DFT results

KZr6Te2 (I4/mmm)
functional: r²SCAN+rVV10
B0: 65 GPa

Ni2NbIn (Fm-3m)
functional: r2SCAN
B0: 183 GPa

NiIn (C2/m)
functional: r2SCAN
B0: 115 GPa

Ti6AlC4 (Cmcm)
functional: r2SCAN
B0: 191 GPa